DFT results

Formula & Case & Theory & Remark & Binding energy of the Ir 4f7/2 photoemission line (zero at the Fermi level, calibrated using one measured line) [eV] & Iridium 4f7/2 core-electron binding energy shift (ΔCEBE) from the same level in the substrate [eV] \\
\hline
clean Ir(111) & surface Ir atom (bonded to 9 Ir, and to Cl of the adsorbate; level with the adsorbate-free surface's top heavy atom; one of 3 alike) beside reacted SiCl2 (split into ClSi (on Ir) and Cl (on Ir)), θ = 0.98 nm⁻² & RPBE ΔSCF on r2SCAN+rVV10 geometries & its lab check passed, but had no case like this; other products may be lower & 60.48 & -0.33 \\